Computed values

Crystal, Symmetry, Functional, Reflectivity (450 nm) [%], Reflectivity (550 nm) [%], Reflectivity (633 nm) [%], Reflectivity (650 nm) [%]
AuScSnTe3, Cmcm, r2SCAN+rVV10, 51, 52, 51, 51
Ta6Cr7, R-3m, DFT-r2SCAN, 63, 63, 62, 62
Cu3AsSe4, I-42m, DFT-r2SCAN, 34, 34, 33, 33
LaPd10Cu2, Fmmm, DFT-r2SCAN, 52, 55, 57, 58
SrMg5Au2, Immm, DFT-r2SCAN, 71, 75, 74, 74
Ba2SrPt4Sn3, P-4m2, DFT-r2SCAN, 38, 43, 58, 58
Mg2In3Bi2, C2/m, r2SCAN+rVV10, 75, 72, 68, 69
Mg2Pt3Ga, R-3m, DFT-r2SCAN, 54, 61, 61, 62